Calculated properties

Q: What does r2SCAN meta-GGA give for RbDy(CO3)2 in C2/c, no. 15?
A: The volume is 13 Å³ per atom.